Simulation summary

Crystal	Symmetry	Functional	Remark	Energy of mixing from Ga2Al4N3P3 and In2Al4N3P3 in the Cm structure [meV/atom]
monoclinic InGaAl4N3P3	Cm, no. 8	PBE0	doubtful: it includes the strain energy of another functional's geometry	-2.443